* a-InGaZnO4, O atom (bonded to 1 In, 1 Ga and 1 Zn; 2.23 Å from the defect) at an O vacancy holding one H (charge -1; as H on metal; the missing O was bonded to 1 In, 1 Ga and 1 Zn; nearest metals Ga at 1.4 Å, In at 1.7 Å, Zn at 2.2 Å, Zn at 3.3 Å and In at 3.5 Å): LAK on r2SCAN geometries (remark: such values missed their lab check; a learned potential made the glass; metals trap two of the electrons, and in HSE06 such forms are almost never as stable as charge +1) ¹⁷O quadrupole coupling constant (C_Q) 5.32 MHz